Compound	Space group	Functional	Result
Na7O2BrCl2	No. 139	DFT (r2SCAN)	hole effective mass in the ab plane 4.0 m0
Ba4Cu3SnO9	Pm-3n	r2SCAN+U	size of the spin moment per copper atom with spin-orbit interaction included 0.57 Bohr magnetons
YNi2Cu4 intermetallic	No. 139	DFT (r2SCAN)	width of the hyperbolic frequency range 0.00 eV; mean imaginary part of the interband dielectric function from 800 to 2500 nm 53
ScHO	F-43m	hybrid DFT (HSE06)	computed VBM–CBM gap 4.32 eV
C9H13NO10	No. 2	r2SCAN+rVV10 shifted to the HSE06 gap	direct-transition absorption onset at α = 1 × 10⁴ cm⁻¹ 4.94 eV; computed energy difference ΔE (absorption onset minus band gap) 0.07 eV; direct-transition absorption onset at α = 10 × 10⁴ cm⁻¹ 5.58 eV; direct optical absorption coefficient α at λ = 589 nm 0.00 per μm; photovoltaic efficiency limit of a 0.5 μm film from direct optical transitions 0.0 %
BaAg2CrS4 (barium silver chromium sulfide)	No. 121	r2SCAN shifted to the HSE06 gap	ordinary-ray index of refraction at a wavelength of 589 nm 2.98; index of refraction for c-polarized light (589 nm) 2.67
Y5NiZn4 intermetallic	No. 123	DFT (r2SCAN)	Bader partial charge averaged over Y sites 1.48 e; Bader partial charge averaged over Ni sites -1.67 e; Bader partial charge averaged over Zn sites -1.43 e
NaBaFeH6 (sodium barium iron hydride)	No. 216	DFT (r2SCAN)	average Bader volume of Na 10.3 Å3; average Bader volume of Ba 25.8 Å3; average Bader volume of Fe 11.3 Å3; average Bader volume of H 10.7 Å3
Y8Pd2Ag intermetallic	No. 12	DFT (r2SCAN)	volume per atom 27.3 Å³/atom
La4SnAsS2	No. 10	r2SCAN+rVV10	density of states at the Fermi level 0.34 per eV per atom
NiCrF6	R-3	r2SCAN+U	shear modulus of elasticity 38.0 GPa; E-modulus 84.8 GPa; Poisson ratio 0.12; calculated density 3.99 g/cm³; modulus of hydrostatic compression 32.6 GPa; universal anisotropy factor A_U 2.5
La4Ir2Se (lanthanum iridium selenide)	No. 166	r2SCAN+rVV10	reflectance at a wavelength of 450 nm 36 %; reflectance at a wavelength of 550 nm 27 %; reflectance at a wavelength of 633 nm 33 %; reflectance at a wavelength of 650 nm 41 %